First-principles data

With AM05, we obtain for Pb4Sn4SeS5Te2 (Fmm2, #42) (remark: doubtful: it includes the strain energy of another functional's geometry) a mixing enthalpy with respect to Pmm2 Pb2Sn2S3Te and Pmm2 Pb2Sn2Se3Te of 8.335 meV per atom.